At the r²SCAN level, rock-salt scandium monoselenide [Fm3̄m] shows an electronic density of states near the Fermi level (within about 0.2 eV) of 0.566 states/eV per atom and an average v_F of 6.978 10⁵ m/s.
At the r2SCAN+rVV10 level, Al substituting for Sb (next to 2 S, 1 Se and 3 Te) in Sb2SeSTe [P2/m] (1 in 16) (remark: doubtful: it includes the strain energy of another functional's geometry) shows a substitution energy of -1.46 eV.
According to PBE, a neutral vacant titanium site (VTi) in ordered TiSi₀.₅Ge₀.₅ [P2/m] (24-atom simulation cell) has a mean radial displacement of the defect's first coordination shell (positive outward) of -0.034 Å and a largest displacement of a host atom of 0.110 Å.
At the PET-OMat-S (machine-learned potential) level, Al6As5P [Cm] shows an incompressibility of 70 GPa.
According to PBE, HfZrTa₂Nb₂V₂C₈ [R3m] (remark: doubtful: it includes the strain energy of another functional's geometry) has an energy of mixing ΔE_mix (reference states: ZrTaNbVC₄ and HfTaNbVC₄, both in space group R3m) of 0.104 meV/atom.
At the PBEsol level, Si₄CGe₃ [Amm2] shows an electronic density of states near the Fermi level (within about 0.4 eV) of 0.147 states/eV per atom.
At the HSE06@PBE level, a 2D slab of Sb₂Ge₃O₉ shows an ionisation energy of 7.35 eV.
At the PBE level, Y₂In₂Al₃GaO₁₂ [R3] (remark: doubtful: it includes the strain energy of another functional's geometry) shows an energy of mixing ΔE_mix (reference states: YInGa₂O₆ and YInAl₂O₆, both in space group R3) of -0.113 meV/atom.
At the r²SCAN level, an antimony substitutional on tin (SbSn) (site 1 of 2) in Sn₂Si₃GeN₈ [Pm] (substituted fraction x = 1/4) shows a unit-cell edge length a of 7.874 Å, a cell length b of 3.076 Å, a c lattice constant of 8.001 Å, an average bond length at the dopant site (4 nearest neighbors) of 2.032 Å and a change in cell volume per atom of 0.089 %.
According to PBE, the L12 PdPt₃ (111) surface (slab thickness = 6.9 Å) has an average nearest-neighbour interatomic distance of 2.784 Å, a slab thickness between the outermost nuclei of 4.793 Å and a shortest nearest-neighbor distance of 2.780 Å.
At the PBEsol level, a neutral Ru vacancy in RuNiAl2 [Fm-3m] (32-atom cell) shows a mean radial displacement of the defect's first coordination shell (positive outward) of -0.068 Å and a largest displacement of a host atom of 0.068 Å.
At the PBE+D3(BJ) level, P substituting for Se in beta-InSe [P63/mmc] (1 in 16) (remark: doubtful: the moment doesn't fit the electron count, so bands are partly filled on this k-mesh) shows a net spin magnetisation per cell of 0.556 μ_B and a largest on-site spin moment of 0.057 μ_B.